Computed values

When TlZnAsO4 (space group P21) is calculated with r2SCAN, the effective mass of electrons at an angle of 7° to the normal of the ab plane is 2.0 m_0 and the effective mass of electrons in the plane perpendicular to that direction is 0.67 m_0.
We ran r2SCAN+U on CaMoF6 (space group C2/m) and found that its electron effective mass along b is 3.5 m_0 and its electron m* (∥ c) is 4.8 m_0.